Simulation summary

compound & space group & method & result & experiment \\
\hline
TlSeH & Pbcm, #57 & r²SCAN & density 6.34 g/cm^3; cohesive energy E$_{c}$ 2.56 eV per atom & - \\
TaRbOCl$_{4}$ & P2/c, #13 & r²SCAN+rVV10 & density 4.15 g/cm^3; energy relative to the most stable decomposition products 13 meV atom⁻¹; cohesive energy E$_{c}$ 4.66 eV per atom & - \\
NiLi$_{2}$F$_{4}$ & I4/mmm, #139 & r²SCAN & density 3.64 g/cm^3; energy relative to the most stable decomposition products 35 meV atom⁻¹; cohesive energy E$_{c}$ 4.36 eV per atom & NiLi2F4 (inverse spinel, Fd-3m): density 3.44 g/cm³ \\
HfBiCl$_{6}$ & P$\bar{1}$, #2 & r²SCAN+rVV10 & density 4.11 g/cm^3; energy relative to the most stable decomposition products 88 meV atom⁻¹; cohesive energy E$_{c}$ 3.81 eV per atom & - \\
In$_{2}$SiF$_{6}$ & Fm$\bar{3}$m, #225 & r²SCAN+rVV10 & density 4.26 g/cm^3; energy relative to the most stable decomposition products 27 meV atom⁻¹; cohesive energy E$_{c}$ 4.47 eV per atom & - \\
AlLiF$_{4}$ & Imm2, #44 & r²SCAN & density 1.91 g/cm^3; cohesive energy E$_{c}$ 5.00 eV per atom & - \\
Tc$_{2}$MoC & R$\bar{3}$m, #166 & r²SCAN & density 10.05 g/cm^3; energy relative to the most stable decomposition products 131 meV atom⁻¹; cohesive energy E$_{c}$ 6.39 eV per atom; density of states at the Fermi energy 0.61 per eV per atom & - \\
Bi$_{2}$Ni$_{2}$ZrCa & I$\bar{4}$2d, #122 & r²SCAN+rVV10 & density 8.76 g/cm^3; cohesive energy E$_{c}$ 4.43 eV per atom & - \\
Rh$_{6}$YGe$_{4}$ & P$\bar{6}$m2, #187 & r²SCAN & density 9.80 g/cm^3; energy relative to the most stable decomposition products -37 meV atom⁻¹; cohesive energy E$_{c}$ 5.53 eV per atom; density of states at the Fermi energy 0.35 per eV per atom & - \\
TcTlO$_{4}$ & Pnma, #62 & r²SCAN+rVV10 & density 6.12 g/cm^3; energy relative to the most stable decomposition products -124 meV atom⁻¹; cohesive energy E$_{c}$ 4.87 eV per atom & - \\
Au$_{3}$Cs & P6/mmm, #191 & GGA-PBE & density 8.70 g/cm^3; energy relative to the most stable decomposition products -15 meV atom⁻¹; cohesive energy E$_{c}$ 2.71 eV per atom; density of states at the Fermi energy 0.22 per eV per atom & - \\
AlYSi & Cmcm, #63 & r²SCAN & density 4.07 g/cm^3; energy relative to the most stable decomposition products -10 meV atom⁻¹; cohesive energy E$_{c}$ 4.79 eV per atom; density of states at the Fermi energy 0.28 per eV per atom & - \\
BiSr$_{2}$TlS$_{4}$ & P2/c, #13 & r²SCAN+rVV10 & density 5.51 g/cm^3; cohesive energy E$_{c}$ 4.12 eV per atom & - \\
YHg3 & Pm-3m & r²SCAN & density 12.02 g/cm^3; cohesive energy E$_{c}$ 1.76 eV per atom; density of states at the Fermi energy 0.837 per eV per atom & - \\
LaBN & Cmcm, #63 & r²SCAN & density 6.33 g/cm^3; energy relative to the most stable decomposition products 65 meV atom⁻¹; cohesive energy E$_{c}$ 6.19 eV per atom; density of states at the Fermi energy 0.27 per eV per atom & - \\
Nb$_{3}$Ba$_{4}$KS$_{12}$ & P$\bar{1}$, #2 & r²SCAN & density 3.25 g/cm^3; energy relative to the most stable decomposition products 6 meV atom⁻¹; cohesive energy E$_{c}$ 4.92 eV per atom & - \\
Zn$_{2}$Ir$_{3}$Ge & P$\bar{3}$m1, #164 & r²SCAN & density 15.83 g/cm^3; cohesive energy E$_{c}$ 4.95 eV per atom; density of states at the Fermi energy 0.18 per eV per atom & - \\
TaScCN & P4/nmm, #129 & r²SCAN+rVV10 & density 9.41 g/cm^3; energy relative to the most stable decomposition products -6 meV atom⁻¹; cohesive energy E$_{c}$ 7.76 eV per atom; density of states at the Fermi energy 0.15 per eV per atom & - \\
SnB$_{5}$O$_{7}$F$_{3}$ & Cmc2$_{1}$, #36 & r²SCAN & density 3.24 g/cm^3; energy relative to the most stable decomposition products -5 meV atom⁻¹; cohesive energy E$_{c}$ 6.12 eV per atom & - \\
AlLi$_{2}$B$_{4}$ & R$\bar{3}$m, #166 & r²SCAN+rVV10 & density 1.94 g/cm^3; energy relative to the most stable decomposition products 49 meV atom⁻¹; cohesive energy E$_{c}$ 4.78 eV per atom; density of states at the Fermi energy 0.17 per eV per atom & - \\
CaNbB4 & P6/mmm & r²SCAN & density 4.67 g/cm^3; energy relative to the most stable decomposition products 1 meV atom⁻¹; cohesive energy E$_{c}$ 6.14 eV per atom; density of states at the Fermi energy 0.35 per eV per atom & - \\
SnCs$_{2}$H$_{2}$Cl$_{4}$ & C2/m, #12 & r²SCAN & density 3.25 g/cm^3; energy relative to the most stable decomposition products 81 meV atom⁻¹; cohesive energy E$_{c}$ 2.95 eV per atom & - \\
ZnTiHf & I4mm, #107 & r²SCAN & density 9.07 g/cm^3; energy relative to the most stable decomposition products 15 meV atom⁻¹; cohesive energy E$_{c}$ 4.35 eV per atom; density of states at the Fermi energy 0.82 per eV per atom & - \\
Ir$_{2}$SrGeAs & I4mm, #107 & r²SCAN & density 10.29 g/cm^3; energy relative to the most stable decomposition products 26 meV atom⁻¹; cohesive energy E$_{c}$ 5.26 eV per atom; density of states at the Fermi energy 0.34 per eV per atom & - \\
Cs$_{2}$GeSe$_{4}$ & C2/m, #12 & r²SCAN+rVV10 & density 4.36 g/cm^3; energy relative to the most stable decomposition products -19 meV atom⁻¹; cohesive energy E$_{c}$ 3.29 eV per atom & Cs2GeSe4 (monoclinic): density 4.34 g/cm³ (single crystal, calculated from X-ray cell) \\
Si$_{4}$O$_{7}$F$_{2}$ & P1, #1 & r²SCAN+rVV10 & density 2.34 g/cm^3; cohesive energy E$_{c}$ 6.26 eV per atom & - \\
AlGaAu & P4/nmm, #129 & r²SCAN & density 8.84 g/cm^3; energy relative to the most stable decomposition products -1 meV atom⁻¹; cohesive energy E$_{c}$ 3.64 eV per atom; density of states at the Fermi energy 0.31 per eV per atom & - \\
GaAgSiTe$_{4}$ & I$\bar{4}$, #82 & r²SCAN+rVV10 & density 5.48 g/cm^3; cohesive energy E$_{c}$ 3.21 eV per atom & - \\
AuTlS$_{2}$ & I$\bar{4}$2d, #122 & r²SCAN+rVV10 & density 7.74 g/cm^3; energy relative to the most stable decomposition products 198 meV atom⁻¹; cohesive energy E$_{c}$ 3.12 eV per atom; density of states at the Fermi energy 0.03 per eV per atom & - \\
CdF2·2H2O & C2/m & r²SCAN+D4 & density 3.54 g/cm^3; energy relative to the most stable decomposition products 16 meV atom⁻¹ & - \\
SnCrNaS$_{4}$ & Pm, #6 & r²SCAN & density 3.45 g/cm^3; energy relative to the most stable decomposition products -1 meV atom⁻¹; cohesive energy E$_{c}$ 3.76 eV per atom & - \\
AcBaTe$_{2}$ & P4/mmm, #123 & r²SCAN+rVV10 & density 6.53 g/cm^3; energy relative to the most stable decomposition products 21 meV atom⁻¹; cohesive energy E$_{c}$ 4.69 eV per atom; density of states at the Fermi energy 0.36 per eV per atom & - \\